Calculated properties

Calculations on La4AuBr5 in C2/m with OFR2 (remark: doubtful: it includes the strain energy of another functional's geometry) yield an E_f of -1.7 eV/atom. With DFT (PBEsol), we obtain for Rb6BiAsS8 in P-43m an E_f of -0.8 eV/atom. Calculations on In8TeS2Se5 in Pm with r²SCAN+D4 yield an E_f of -0.7 eV/atom. Calculations on Lu6In2O in Fm-3m with DFT (r2SCAN) yield an E_f of -0.9 eV/atom. With DFT (r2SCAN), we obtain for Zr3Ga3Al in C2/m an E_f of -0.7 eV/atom. Calculations on ZnCuCr4Se8 in F-43m with DFT (r2SCAN) (remark: doubtful: it includes the strain energy of another functional's geometry) yield an E_f of -0.8 eV/atom. With DFT (r2SCAN), we obtain for Co2Zn2Ga in P4/mbm an E_f of 0.0 eV/atom. With PBEsol+D3, we obtain for a sheet of AsSe2 in C2/m (1 layer) (remark: doubtful: it includes the strain energy of another functional's geometry) an E_f of 0.1 eV/atom. Calculations on V4MoSn in Amm2 with MACE-MPA-0 (machine-learned potential) yield an E_f of 0.0 eV/atom. Calculations on V9Te7Se in P1 with DFT (PBEsol) yield an E_f of -0.4 eV/atom. Calculations on Hf3TaMn4 in P4/mmm with DFT (LDA) (remark: doubtful: it includes the strain energy of another functional's geometry) yield an E_f of -0.2 eV/atom. With hybrid DFT (HSE06), we obtain for PdSnS in P2_13 an E_f of -0.6 eV/atom.